Computed values

| Compound | Symmetry | Theory | Remark | Result |
|---|---|---|---|---|
| Pt7Zn | No. 225 | DFT-r2SCAN | - | platinum 5d density of states at the Fermi energy per eV per platinum atom 1.22; zinc 3d density of states at the Fermi energy per eV per zinc atom 0.006 |
| La3Pt4Zn4 | Immm | DFT-r2SCAN | - | second-order elastic constant C44 19.8 GPa; second-order elastic constant C55 10.7 GPa; second-order elastic constant C66 53.8 GPa |
| Ti6CO2N3 | No. 12 | DFT-r2SCAN | - | mean atoms-in-molecules (AIM) charge on Ti 1.76 e; mean atoms-in-molecules (AIM) charge on C -2.04 e; mean atoms-in-molecules (AIM) charge on O -1.46 e; mean atoms-in-molecules (AIM) charge on N -1.87 e |
| K2ScCrO4 | No. 10 | r2SCAN+U | - | mean atoms-in-molecules (AIM) charge on K 0.81 e; mean atoms-in-molecules (AIM) charge on Sc 2.06 e; mean atoms-in-molecules (AIM) charge on Cr 1.82 e; mean atoms-in-molecules (AIM) charge on O -1.37 e |
| Fe3Au4 | No. 139 | DFT-r2SCAN | - | density of states at the Fermi energy including spin-orbit interaction 0.64 per eV per atom |
| Ca2PdGa3 | No. 8 | DFT-r2SCAN | - | ε_2^inter(0.5 eV) 32; ε_2^inter(0.75 eV) 51; ε_2^inter(1 eV) 30; ε_2^inter(1.25 eV) 30; ε_2^inter(1.5 eV) 22; ε_2^inter(2 eV) 19 |
| Sr2InSn | P4/mmm | DFT-r2SCAN | - | density of states at the Fermi energy including spin-orbit interaction 0.44 per eV per atom |
| MnNi2Au | No. 123 | DFT-r2SCAN | - | plasma frequency ω_p 5.92 eV; Fermi-surface rms average of v_F 4.87 ×10⁵ m/s; figure of merit ρ_0λ 9.93 ×10⁻¹⁶ Ω m²; ω_p,min 5.91 eV; maximum plasma frequency 5.93 eV; ρλ along the most favorable axis 9.72 ×10⁻¹⁶ Ω m² |
| Rh2Pt9Zn | No. 123 | DFT-r2SCAN | - | ρλ along the worst axis 17.6 ×10⁻¹⁶ Ω m² |
| Co3Ir | No. 44 | DFT-r2SCAN | - | cobalt 3d density of states at the Fermi energy per eV per cobalt atom 0.79; iridium 5d density of states at the Fermi energy per eV per iridium atom 0.84 |
| SrMnGe2 | No. 11 | DFT-r2SCAN | - | second-order elastic constant C46 1.3 GPa |
| BaSr5As4 | No. 12 | r2SCAN+rVV10 | - | electron band mass 0.52 m_0 |
| Li2MnSnCl6 | No. 146 | r2SCAN+U shifted to the HSE06 gap | - | E_onset (direct absorption, α = 1/μm) 4.39 eV; theoretical absorption onset energy minus bandgap 0.15 eV; E_onset (direct absorption, α = 10/μm) 4.52 eV; direct contribution to the absorption coefficient at 589 nm 0.00 per μm; ideal solar cell efficiency for a 0.5 μm thick absorber with direct absorption only 0.0 % |
| Rb2BaGeBr6 | P21/c | r2SCAN+rVV10 | - | energy above the convex hull 66 meV per atom; cohesive energy E_c 3.38 eV atom⁻¹; ρ_calc 3.91 g/cc |
| Cs2KAsCl6 | No. 225 | r2SCAN with spin–orbit coupling | - | VB spin splitting 0.00 meV; valence-band linear Rashba/Dresselhaus spin-splitting coefficient 0.00 eV Å; spin-orbit-induced spin splitting in the conduction band 0.00 meV; spin-splitting parameter α of the conduction band 0.00 eV Å |
| Nb2CrRu | No. 123 | DFT-r2SCAN | metallic, and in good metals electrons carry most of the heat | K/G 2.53; longitudinal sound velocity v_L 6.26 km/s; shear wave velocity 3.18 km/s; average sound velocity 3.57 km/s; Debye temperature 429 K; minimum lattice thermal conductivity 1.1 W/m-K |
| K2TeF7 | No. 15 | DFT-r2SCAN | - | net magnetic moment μ 0.00 μB per atom |
| ScZrRh | No. 63 | DFT-r2SCAN | - | C_abs/V of a small sphere in water (400–700 nm) 17 μm²/μm³; C_abs/V of a small sphere in water (700–1350 nm) 4.3 μm²/μm³ |
| C15H12N4O4S | No. 2 | r2SCAN with spin–orbit coupling | - | bandgap (r2SCAN, SOC included) 2.11 eV |
| MgMnF5 | No. 14 | r2SCAN+U | - | per-atom electron population of the occupied Mn(3d) states 4.7; occupied Mn 3d band center relative to the valence band maximum -3.26 eV; per-atom electron population of the occupied F(2p) states 5.7; occupied F 2p band center relative to the valence band maximum -3.33 eV |
| BaCuAl2 | No. 63 | DFT-r2SCAN | - | formation energy per atom -0.32 eV atom⁻¹ |
| Co2Si | Pbcm | DFT-r2SCAN | - | d ln M/d ln V 1.38; bulk modulus B 201 GPa |
| Y4ZnN2S | No. 187 | DFT-r2SCAN | - | ε_2^inter(3 eV) 4.5; ε_2^inter(5 eV) 5.4 |
| SrYGa3 | Cmcm | DFT-r2SCAN | - | plasma frequency ω_p 3.14 eV; Fermi-surface rms average of v_F 4.75 ×10⁵ m/s; figure of merit ρ_0λ 25.3 ×10⁻¹⁶ Ω m²; ω_p,min 1.67 eV; maximum plasma frequency 3.82 eV; ρλ along the most favorable axis 17.8 ×10⁻¹⁶ Ω m² |
| Cu5Co19O32 | No. 8 | r2SCAN+U | - | formation energy per atom -1.18 eV atom⁻¹ |
| Hf4PtAg | No. 123 | DFT-r2SCAN | - | plasma frequency ω_p 3.87 eV; Fermi-surface rms average of v_F 4.60 ×10⁵ m/s; figure of merit ρ_0λ 16.3 ×10⁻¹⁶ Ω m²; ω_p,min 2.65 eV; maximum plasma frequency 4.36 eV; ρλ along the most favorable axis 13.0 ×10⁻¹⁶ Ω m² |
| Sc2Cu5Al5 | No. 47 | DFT-r2SCAN | metallic, and in good metals electrons carry most of the heat | K/G 1.44; longitudinal sound velocity v_L 6.71 km/s; shear wave velocity 4.03 km/s; average sound velocity 4.46 km/s; Debye temperature 536 K; minimum lattice thermal conductivity 1.3 W/m-K |
| Fe3Ni4Pd | No. 51 | DFT-r2SCAN | - | plasma frequency ω_p 5.22 eV; Fermi-surface rms average of v_F 5.23 ×10⁵ m/s; figure of merit ρ_0λ 13.4 ×10⁻¹⁶ Ω m²; ω_p,min 5.03 eV; maximum plasma frequency 5.52 eV; ρλ along the most favorable axis 11.2 ×10⁻¹⁶ Ω m² |
| Ag3Au2Zn2 | No. 71 | DFT-r2SCAN | - | density of states at the Fermi energy including spin-orbit interaction 0.31 per eV per atom |
| RhBiAs | No. 14 | DFT-r2SCAN | - | density of states at the Fermi energy including spin-orbit interaction 0.06 per eV per atom |
| Y3Rh9Sn3Si2 | No. 189 | DFT-r2SCAN | - | incompressibility 167 GPa |
| Ti4Se5S | No. 12 | DFT-r2SCAN | - | density of states at the Fermi level 0.40 per eV per atom |